Formula; Symmetry; System; Method; Remark; Result
C₆H₆N₂OS₂; P2₁, No. 4; -; r²SCAN+D3(BJ); doubtful: two programs disagree under rVV10; b lattice parameter 4.693 Å
InGa₂Sc₃N₆; Amm2, No. 38; (001) biaxial strain, ε = -1%; r2SCAN; -; "directional harmonic mean hole mass ⟨1/mh*⟩⁻¹ 0.265 m0; E_strained − E_unstrained 1.924 meV atom⁻¹; mean in-plane stress (negative in compression) -2.246 GPa"